Calculations on In3NPAs [P3m1] with SCAN yield a density of states within about 0.2 eV of the Fermi level of 0.104 states/eV per atom.

Calculations on Fe2CoPd [P4/mmm] with PBEsol yield a density of states within about 0.2 eV of the Fermi level of 0.755 states/eV per atom, a mean Fermi velocity of 3.304 10⁵ m/s, a spin polarisation near the Fermi level of -60.96 % and a largest spin moment on one atom of 2.794 μB.

Calculations on PdNiSn2 [Pmc21] with LDA yield a density of states within about 0.2 eV of the Fermi level of 0.304 states/eV per atom.

Calculations on orthorhombic TaNb3P4 [Pmm2, no. 25] with PBE (remark: doubtful) yield a density of states within about 0.2 eV of the Fermi level of 0.114 states/eV per atom.

Calculations on bcc Mo with WC yield a density of states within about 0.2 eV of the Fermi level of 0.615 states/eV per atom, a mean Fermi velocity of 8.008 10⁵ m/s, a shear modulus (Hill average) of 124.2 GPa, a Young's modulus (Hill average) of 324.3 GPa, an elastic constant C11 of 490.2 GPa and an elastic constant C12 of 171.7 GPa. As measured, it has a shear modulus of 120 GPa (polycrystal, arc-cast), a Young's modulus of 330 GPa (bcc, 293 K), a C11 of 463.7 GPa (bcc, 298 K) and a C12 of 173 GPa (bcc).

Calculations on TaNi3Cu3Ga [Pmmm] with PBE yield a density of states within about 0.2 eV of the Fermi level of 0.938 states/eV per atom.

Calculations on orthorhombic ZrNbSi2 [Pmmm, no. 47] with optB88-vdW yield a density of states within about 0.2 eV of the Fermi level of 0.555 states/eV per atom and a mean Fermi velocity of 5.206 10⁵ m/s.

With PBE, we obtain for tetragonal Sr2TiNbO6 [P4/mmm, no. 123] (+1.5% (001) biaxial strain) a density of states within about 0.2 eV of the Fermi level of 0.205 states/eV per atom.

With r2SCAN, we obtain for orthorhombic In2ZnGe [Cmcm, no. 63] (remark: doubtful) a density of states within about 0.2 eV of the Fermi level of 0.355 states/eV per atom.

With r2SCAN, we obtain for cubic Cu2Te [F-43m, no. 216] a density of states within about 0.2 eV of the Fermi level of 0.181 states/eV per atom and a mean Fermi velocity of 4.293 10⁵ m/s.

Calculations on Pd2Si [P-62m] with WC yield a density of states within about 0.2 eV of the Fermi level of 0.202 states/eV per atom.

Calculations on rhombohedral ReIrCu2N6 [R-3, no. 148] with r2SCAN yield a density of states within about 0.2 eV of the Fermi level of 0.579 states/eV per atom.

With PBE, we obtain for hexagonal GaBi5 [P-62m, no. 189] (remark: doubtful) a density of states within about 0.2 eV of the Fermi level of 0.609 states/eV per atom.

Calculations on tetragonal TiCoIrAl [P4mm, no. 99] with vdW-DF-cx yield a density of states within about 0.2 eV of the Fermi level of 0.837 states/eV per atom, a mean Fermi velocity of 2.331 10⁵ m/s, a spin polarisation near the Fermi level of 0.13 % and a largest spin moment on one atom of 0.360 μB.

Calculations on Ti2MoPtSi4 [Pm] (at 8 GPa) with PBEsol yield a density of states within about 0.2 eV of the Fermi level of 0.472 states/eV per atom.

With r2SCAN, we obtain for hcp Pb [P63/mmc] a density of states within about 0.2 eV of the Fermi level of 0.554 states/eV per atom, a shear modulus (Hill average) of 8.52 GPa, a Young's modulus (Hill average) of 23.99 GPa, an elastic constant C11 of 62.28 GPa, an elastic constant C12 of 40.97 GPa and an elastic constant C13 of 33.20 GPa. In experiments on Pb (Fm-3m), the Young's modulus is 16 GPa. In experiments on Pb (fcc, Fm-3m), the shear modulus is 5.59 GPa.

Calculations on Ag3Cu3Bi2 [Pmm2] with LDA yield a density of states within about 0.2 eV of the Fermi level of 0.392 states/eV per atom.

With rSCAN, we obtain for tetragonal CaIn2Si2 [P4mm, no. 99] (remark: doubtful) a density of states within about 0.2 eV of the Fermi level of 0.149 states/eV per atom.

Calculations on hexagonal close-packed Lu with PBEsol yield a density of states within about 0.2 eV of the Fermi level of 1.582 states/eV per atom, a mean Fermi velocity of 3.344 10⁵ m/s, a Drude plasma energy (mean over directions) of 4.406 eV, a Drude plasma energy (in the basal plane) of 3.724 eV, a Drude plasma energy (along c) of 5.524 eV and a resistivity times mean free path, ρλ (mean over directions) of 9.358 10⁻¹⁶ Ω m².

Calculations on rhombohedral SnSi4CGe4 [R3m, no. 160] with PBE (remark: doubtful) yield a density of states within about 0.2 eV of the Fermi level of 0.063 states/eV per atom.

Calculations on monoclinic PtReS4 [P2/m, no. 10] (at 1 GPa) with r²SCAN+rVV10 yield a density of states within about 0.2 eV of the Fermi level of 0.508 states/eV per atom.

Calculations on rhombohedral SiC [R3m, no. 160] (at 9 GPa) with r2SCAN yield a density of states within about 0.2 eV of the Fermi level of 0.129 states/eV per atom.

With WC, we obtain for Ta3NiSi4 [Pm] (-4.5% biaxial strain in the (001) plane) (remark: doubtful: the average over energy may be far from the value at the Fermi level itself, and can even change the other way) a density of states within about 0.2 eV of the Fermi level of 0.369 states/eV per atom.

Calculations on trigonal Cu2CdSnO4 [P-3m1, no. 164] with LDA (remark: doubtful: the average over energy may be far from the value at the Fermi level itself, and can even change the other way) yield a density of states within about 0.2 eV of the Fermi level of 0.535 states/eV per atom.

Calculations on orthorhombic HfNbTi2Si4 [Pmmm, no. 47] (at 10 GPa) with r2SCAN yield a density of states within about 0.2 eV of the Fermi level of 0.468 states/eV per atom.

With optB88-vdW, we obtain for orthorhombic Zr5Nb [Pmmm, no. 47] a density of states within about 0.2 eV of the Fermi level of 1.472 states/eV per atom.

With LDA, we obtain for FeCoB2 [Amm2] (+2% uniaxial strain along [100]) a density of states within about 0.2 eV of the Fermi level of 0.708 states/eV per atom, a mean Fermi velocity of 1.868 10⁵ m/s, a spin polarisation near the Fermi level of -26.68 % and a largest spin moment on one atom of 0.707 μB.

With PBEsol, we obtain for tetragonal TiVFe2 [P4/mmm, no. 123] (+3.6% uniaxial strain parallel to [001]) a density of states within about 0.2 eV of the Fermi level of 0.898 states/eV per atom, a mean Fermi velocity of 2.530 10⁵ m/s, a spin polarisation near the Fermi level of 51.59 %, a largest spin moment on one atom of 0.539 μB, an energy relative to the unstrained cell of 8.827 meV/atom and a uniaxial stress, positive in tension of 6.718 GPa.

With PBE, we obtain for orthorhombic Ta2CuAl [Pmmm, no. 47] a density of states within about 0.2 eV of the Fermi level of 0.526 states/eV per atom.

Calculations on GdB6 [Pm-3m] with PBE (remark: doubtful) yield a density of states within about 0.2 eV of the Fermi level of 0.283 states/eV per atom and a spin polarisation near the Fermi level of -68.07 %.

With PW91, we obtain for tetragonal BaNi2Bi2O [P4/mmm, no. 123] (remark: doubtful) a density of states within about 0.2 eV of the Fermi level of 0.669 states/eV per atom.

With PBEsol, we obtain for rhombohedral AuAg2PdIn [R3m, no. 160] ((0001) plane strained biaxially by -3.6%, remaining dimensions unchanged) a density of states within about 0.2 eV of the Fermi level of 0.293 states/eV per atom, an energy relative to the unstrained cell of 40.15 meV/atom and a mean in-plane stress, positive in tension of -11.61 GPa.